lithium niobite in P63/mmc, hexagonal, Au substitutional on Li, substituted fraction x = 1/8 by GGA-PBEsol => energy of substitution 6.94 eV